Simulation summary

We ran RPBE//rev-vdW-DF2 on the reaction Rh(hfac)(CO)2* → Rh(CO)2* + hfac* on Rh(111) precovered with 4.5 C2H5 per nm² (1.57 nm² cell, hfac: hexafluoroacetylacetonate) (remark: the reactant is unbound in this method, so this means little) and found that its activation barrier from the adsorbed reactant is 3.19 eV.
When an O atom (of a hydroxyl; neighbours Zn at 1.91 Å (which has 4 O), Zn at 2.01 Å (4 O), Zn at 2.09 Å (5 O); H at 0.993 Å; 0.99 Å from the defect) at interstitial H (charge +1; as a hydroxyl; nearest metals Ga at 2.3 Å, Zn at 2.4 Å, Zn at 2.4 Å, Ga at 2.7 Å and Zn at 2.7 Å) in amorphous In-Ga-Zn-O (In:Ga:Zn = 1:3:2) is calculated with r²SCAN (remark: such values missed their lab check; a learned potential made the glass; the sign means little, as η is near 1), the quadrupole coupling C_Q of ¹⁷O is 3.96 MHz and the field-gradient asymmetry η is 0.99.
When a Zr atom (bonded to 4 Cl, and to 2 N of the surface) of intact adsorbed ZrCl4 on β-Si3N4(10-10) with 4.5 NH2 and 4.5 NH per nm² (coverage 0.76 per nm²) is calculated with HSE06 ΔSCF on r2SCAN+rVV10 geometries (remark: not checked against measurements; less sure for a transition metal in a compound), the core-level Zr 3d5/2 binding-energy shift (relative to Zr bonded to 4 Cl in gaseous ZrCl4) is -3.10 eV.
We ran LAK ΔSCF on r2SCAN geometries on a Hf atom (bonded to 5 O at 2.05 to 2.22 Å; 2.1 Å from the defect's centre; 2.8 Å into the monoclinic HfO2(001) from the electrode's outer plane) at an O vacancy (4.5 Å into the monoclinic HfO2(001) from the electrode's outer plane) in a stack of monoclinic HfO2(001) between TiN(111) electrodes (remark: atoms' shifts narrowly missed their lab check; one small model of the interface; without the defect, a final state screened by an electron from the metal, up to 1 eV under the poorly screened one; a final state screened by an electron from the metal, up to 1 eV under the poorly screened one; the frozen core made Hf's shifts 21% too large in test molecules) and found that its core-level Hf 4f binding-energy shift (relative to the same atom without the defect) is -0.40 eV.
We ran harmonic transition-state theory on rev-vdW-DF2 on the dissociation of Ti(cyclo[CCHCHCHCHCH])(C₆H₆)* into Ti(C₆H₆)* and cyclo[CCHCHCHCHCH]* on Si/Ti-terminated Ti₅Si₃(0001) (remark: this method missed its lab check on barriers; the program warned about an electronic state; a much lower path may exist) and found that its log10 of the forward rate constant in s⁻¹ (200 °C) is -3.6, its log10 of the forward rate constant in s⁻¹ (300 °C) is -0.7, its log10 of the forward rate constant in s⁻¹ (400 °C) is 1.4 and its log10 of the backward rate constant in s⁻¹ (300 °C, per site at unit coverages) is 1.7.
When a regular Al-O bond near the interface of Al2O3 on In-terminated InAs(001) (2.4 Å into the amorphous Al2O3 from interface 1, the upper cation-terminated (001) face of InAs against Al2O3, total charge 0, reaction: among the atoms of Al-O + H2, a step that breaks O-Al, O-Al, Al-O, Al-O, Al-O, Al-O and H-H and forms In-H, Al-O, Al-O, O-Al and O-H) is calculated with HSE06 (remark: one path at one site in one model; an end point may not be fully relaxed; not checked against measurements), the energy of the initial state relative to the neutral site alone and H2 in the gas is 0.52 eV and the energy of the final state relative to the neutral site alone and H2 in the gas is 0.59 eV.
We ran r²SCAN on the 11 O atoms (those within 4 Å of the defect) at an O vacancy (charge 0; the missing O was bonded to 3 In; nearest metals In at 1.6 Å, In at 1.9 Å, In at 2.1 Å, In at 3.6 Å and In at 3.6 Å) in a-InZnO (In:Zn = 5:1) (remark: not checked against measurements; a learned potential made the glass) and found that its mean initial-state O 1s binding-energy shift (relative to the same atoms without the defect) is 0.02 eV.
When an added Mn atom in a-Si₂N₂O (charge 0, mean over cells' lowest sites) is calculated with r2SCAN+rVV10 on r2SCAN geometries (remark: not checked against measurements; a learned potential made the glass; the guest binds to a flaw of the glass in some cells; the glass settled further in some cells), the solution energy (against bulk Mn) is 0.41 eV and the solution energy (against a free Mn atom) is -3.04 eV.